{"formula": "H transfer from adsorbed CHCHNH2 to the Ni/Si-terminated NiSi(010) surface (unit cell with b < a < c) to give CHCHNH* and H*", "xc": "rev-vdW-DF2", "remark": "this method missed its lab check", "activation energy (E_a) relative to the adsorbed reactant state [eV]": 0.60}
{"formula": "amorphous In-Ga-Zn oxide (In:Ga:Zn = 1:1:4)", "case": "In atom (bonded to 5 O; 3.97 Å from the defect) at an O vacancy holding one H (charge -1; as H on metal; the missing O was bonded to 1 In, 1 Ga and 2 Zn; nearest metals Ga at 1.9 Å, Zn at 2.1 Å, In at 2.4 Å, Zn at 2.6 Å and In at 3.3 Å)", "xc": "DFT-r2SCAN", "remark": "such values missed their lab check, which had only other elements; a learned potential made the glass; it may ionize in a larger cell; metals trap two of the electrons, and in HSE06 such forms are almost never as stable as charge +1", "¹¹⁵In nuclear quadrupole coupling constant (C_Q) [MHz]": 70, "electric field gradient asymmetry parameter": 0.88}
{"formula": "Si(OH)3–OSi(CH3)3 in aqueous solution", "case": "initial state, bond at the dash not yet attacked", "xc": "ωB97M-V/SMD//B3LYP-D4", "WBI of the Si–O bond to the leaving group": 0.76, "intrinsic atomic orbital partial charge on the central silicon atom [e]": 1.96, "net atomic charge of the leaving O from IAO population analysis [e]": -1.01, "HOMO level [eV]": -10.325, "orbital energy of the possibly diffuse LUMO [eV]": 0.655}
{"formula": "amorphous In-Zn mixed oxide with a molar In-to-Zn ratio of 2:1", "case": "In atom (neighbours O at 2.08, 2.15, 2.19, 2.25 and 2.61 Å; H at 1.82 Å; nearest metal In at 3.04 Å; 1.82 Å from the defect) at interstitial H (charge -1; as H on metal; nearest metals In at 1.8 Å, In at 1.9 Å, Zn at 2.6 Å, In at 3.2 Å and Zn at 3.5 Å)", "xc": "HSE06 ΔSCF on r2SCAN geometries", "remark": "not checked against measurements; a learned potential made the glass; usually not the lowest form at this charge; without the cell's charged background, about 0.2 eV higher per unit of positive charge", "In 3d chemical shift in binding energy, referenced to the average of all In sites in the defect-free film [eV]": 0.09}